Simulation summary

With rev-vdW-DF2, we obtain for the band of the Ge-Si stretch of SiH2 bonded to Cl and Ge (one mode per cell) at the reacting site after the step SiH2Cl2(g) → SiH2Cl* + Cl* (at neighbouring atoms of two dimers in one row (bare Ge and bare Ge)) on Si(001)-2×1 with all other surface sites capped by H (cell area 2.4 nm²) (remark: the product may have lower forms) a harmonic frequency of 330 1/cm.